Simulation summary

CdHgZnS3 (Imm2, No. 44) by Stillinger-Weber (force field) -> lowest zone-center optical phonon frequency (negative if imaginary) 66.51 1/cm
K4PCl (R-3m, No. 166) by GGA-PBEsol -> lowest zone-center optical phonon frequency (negative if imaginary) 58.35 1/cm
Nb2Cd3As4 (P-43m) by MACE-MPA-0 (machine-learned potential) -> lowest zone-center optical phonon frequency (negative if imaginary) -30.95 1/cm
TiCoCu (Imma, No. 74) by EAM (force field) -> lowest zone-center optical phonon frequency (negative if imaginary) 60.14 1/cm
PbCdTe2 (R-3m, No. 166) by r²SCAN -> lowest zone-center optical phonon frequency (negative if imaginary) 37.74 1/cm
MoTiN (Pmn21) by PET-OMAD-S (machine-learned potential) -> lowest zone-center optical phonon frequency (negative if imaginary) 157.5 1/cm
ordered SnS0.375Se0.625 (C2/m, No. 12) by PET-MAD-S 1.6 (machine-learned potential) -> lowest zone-center optical phonon frequency (negative if imaginary) -81.41 1/cm
NbWO4 (I-4m2, No. 119) by GGA-PBEsol -> lowest zone-center optical phonon frequency (negative if imaginary) 141.9 1/cm
ZrTi2 (P6/mmm), +1.5% biaxial strain in the (0001) plane, other dimensions held by GGA-PBEsol -> lowest zone-center optical phonon frequency (negative if imaginary) 110.9 1/cm
GeYSbS4 (I-4m2) by MACE-MPA-0 (machine-learned potential) -> lowest zone-center optical phonon frequency (negative if imaginary) -177.8 1/cm
C15 ZrZn2 by MACE-MPA-0 (machine-learned potential) -> lowest zone-center optical phonon frequency (negative if imaginary) 92.84 1/cm
AuAgCu2 (P4/mmm, No. 123) by PET-OMAD-S (machine-learned potential) -> lowest zone-center optical phonon frequency (negative if imaginary) 101.1 1/cm
In4Te3S (Cmmm) by PET-MAD-S 1.6 (machine-learned potential) -> lowest zone-center optical phonon frequency (negative if imaginary) -42.18 1/cm
TiPI (P3m1, No. 156), on the lattice of ZrPI by vdW-DF2 -> lowest zone-center optical phonon frequency (negative if imaginary) 71.24 1/cm
LiInSe2 (P3m1) by LDA -> lowest zone-center optical phonon frequency (negative if imaginary) 36.64 1/cm
PbSnO2 (P4mm) by LDA -> lowest zone-center optical phonon frequency (negative if imaginary) 101.5 1/cm